Calculated properties

Formula	System	Theory	Remark	Energy with respect to the mean of the two adjacent charge states (positive means this state is never stable) [eV]
am-Ga2O3	O vacancy holding one H (charge 0; as H on metal; the missing O was bonded to 3 Ga; nearest metals Ga at 1.8 Å, Ga at 2.3 Å, Ga at 2.8 Å, Ga at 3.1 Å and Ga at 3.6 Å)	HSE06	not checked against measurements; a learned potential made the glass	1.05